Simulation summary

A substitutional vanadium impurity at the aluminum site in zinc blende AlAs (F-43m) (net spin 2 μB at charge 0 and 3 μB at charge -1) was studied in HISS (remark: such barriers missed their lab check, and real ones can be far lower), where its Marcus capture barrier (electron capture at charge 0) equals 0.28 eV and its Marcus capture barrier (hole capture at charge -1) equals 2.10 eV.